Computed values

uncovered (110) face of molybdenum, surface Mo atom (bonded to 10 Mo, and to N and Ta of the adsorbate; 0.2 Å above the adsorbate-free surface's top heavy atom) beside reacted Ta(NMe2)5 (split into C8H24N4Ta (on Mo) and C2H6N (on Mo)), surface coverage 0.89 nm⁻²
functional: RPBE ΔSCF on r²SCAN+rVV10 geometries
remark: its lab check passed, but had no case like this; other products may be lower
Mo 3d5/2 core-level binding energy (CLBE, Fermi-level reference, aligned to one measured peak): 227.85 eV
EB(Mo 3d5/2) − EB(substrate Mo 3d5/2): -0.05 eV